Calculated properties

cubic C (Fd-3m, no. 227), F_i defect, charge +1, no free-carrier scattering, 1e20 defects/cm³ by HSE06 (partly with r²SCAN force constants) + T-matrix and Boltzmann transport (remark: the same calculation in r2SCAN missed its lab check on dopants that give free carriers; from a small supercell, whose images affect the defect strongly; rough, as an atom is too loosely held to be harmonic) → κ_lat at 300 K with boundary scattering (L = 20 nm) 68.1 W/m-K, κ_lat at 300 K with boundary scattering (L = 100 nm) 207 W/m-K, κ_lat at 300 K with boundary scattering (L = 1000 nm) 498 W/m-K
a-InGaZnO (In:Ga:Zn = 5:1:3), In atom (bonded to 5 O; 3.34 Å from the defect) at an O vacancy (charge +2; the missing O was bonded to 3 In and 1 Zn; nearest metals Zn at 2.1 Å, In at 2.5 Å, In at 2.8 Å, In at 2.9 Å and Zn at 3.2 Å) by LAK on r²SCAN geometries (remark: such values missed their lab check, which had only other elements; a learned potential made the glass; includes a lasting rearrangement of the glass) → C_Q (e²qQ/h) of ¹¹⁵In 55 MHz